DFT results

According to r²SCAN, P substituting for O (site 1 of 11) in Magnéli phase Ti6O11 in P-1 (1 in 22) has an a-axis lattice constant of 5.590 Å, a lattice parameter b of 7.300 Å, a unit-cell parameter c of 9.738 Å, an average distance from the dopant site to its 4 nearest neighbors of 2.344 Å and a change in average atomic volume of 3.197 %.

At the GGA-PBEsol level, Ru2NiAl2 in I4mm shows a single-crystal elastic constant C33 of 299.4 GPa, a single-crystal elastic constant C44 of 133.8 GPa, a Poisson's ratio (Hill) of 0.302, a vL (polycrystal) of 6.516 km/s, a polycrystalline shear wave velocity of 3.471 km/s and a Debye temperature (elastic) of 495.0 K.

At the r²SCAN+SOC level, YRuSb2 in P4/nmm shows a DOS near EF (about ±0.2 eV) of 0.371 states/eV per atom.

At the GGA-PBEsol level, Pb substituting for Al in elpasolite Rb2NaAlF6 in Fm-3m (1 in 4) (remark: doubtful: two programs disagree under PBEsol) shows a substitution energy of 7.45 eV.

According to r²SCAN+SOC, a neutral S vacancy (site 2 of 3) in Y6BS5 in C2/m (36-atom cell) has a DOS near EF (about ±0.4 eV) of 0.331 states/eV per atom.

According to GGA-PBEsol, CaBiSbO4 in Cm has a one-third of the trace of the high-frequency dielectric tensor of 5.144 and a directionally averaged long-wavelength refractive index of 2.268.

At the HSE level, the (10-10) facet of Zn3SeTe2 in P6_3mc (3.6 Å thick) shows a conduction band minimum below the vacuum level of 3.06 eV.

At the r²SCAN level, the (010) facet of Ni3Sn2Sb2 in Cm (4.0 Å thick) shows a γ_surf of 0.89 J/m².

According to DFT-LDA, an As atom occupying an O lattice site (site 1 of 7) in LiCrP2O7 in P2_1 (sublattice concentration 1/28) has a M_tot per cell of 11 μ_B and a largest single-site spin moment (m_max) of 2.787 μ_B.

According to HSE, the (010) facet of LaNi2Zn5 in Immm (7.2 Å thick) has a DOS near EF (about ±0.2 eV) of 0.475 states/eV per atom.

According to MACE-MPA-0 (machine-learned potential), Pd4Al7Co in Immm (close pair) has a pair binding energy (negative = bound) of -0.121 eV.

According to r²SCAN, the (11-20) facet of Hf2PdNi3Al2 in P3m1 (8.2 Å thick) has a DOS near EF (about ±0.2 eV) of 0.601 states/eV per atom.

At the GGA-PBEsol level, a neutral vacancy on the O sublattice in CrOF3 in P4_1 (calculated in a cell of 40 atoms) shows a M_tot per cell of 10 μ_B and a largest single-site spin moment (m_max) of 2.251 μ_B.

At the optB88-vdW level, a neutral N interstitial defect in PdNiGe in P4/nmm (24-atom cell, μi = μi(pure element)) (remark: doubtful: it includes the strain energy of another functional's geometry) shows a defect formation enthalpy ΔHf of 4.04 eV.

According to HSE, Sr2Fe2OSe2F2 in I4/mmm has a largest single-site spin moment (m_max) of 3.461 μ_B.

At the GGA-PBEsol level, the (100) facet of Y2Sc2CSb2 in I4/mmm (11.1 Å thick) shows a DOS near EF (about ±0.2 eV) of 0.922 states/eV per atom.

At the HSE level, a Mg atom occupying an Al lattice site in Ta2AlC MAX phase (sublattice concentration 1/8) shows a substitution energy of 0.92 eV.

According to PET-OMat-S (machine-learned potential), CdHg4SeS3Te in C222 has a cell volume per atom of 29.4 A^3/atom.

At the GGA-PBEsol level, In substituting for Pd in Ca2PdNi3As4 in P-4m2 (1 in 4) shows a substitution energy of 1.21 eV.

At the PET-OMat-S (machine-learned potential) level, the (100) facet of CoAg3Cu2 in C2/m (12.3 Å thick) shows a γ_surf of 1.07 J/m².

According to HSE, a Cl atom occupying a Se lattice site in ScAgSe2 in P-42_1m (sublattice concentration 1/16) has a calculated largest energy gap near the Fermi level of 1.075 eV, a calculated gap between the highest occupied and lowest unoccupied levels of 0.141 eV, a M_tot per cell of 0.999 μ_B and a largest single-site spin moment (m_max) of 0.277 μ_B.

At the GGA-PBEsol level, MgAg2SiTe4 in I-42m shows an E_form of -0.22 eV/atom.

At the PET-OMAD-S (machine-learned potential) level, a neutral Hf-on-Y antisite in Y2HfP3 in I4/mmm (30-atom cell, from the pure elements) shows a defect formation enthalpy ΔHf of 0.64 eV.

According to r²SCAN, the (010) facet of Mg2CdTe3 in Cc (13.7 Å thick) has a conduction band minimum below the vacuum level of 3.42 eV.